{"formula": "ScHfP2", "sg": "I41/amd, #141", "case": "(110) surface plane, thickness t = 5.5 Å", "xc": "HISS", "work function [eV]": 4.0}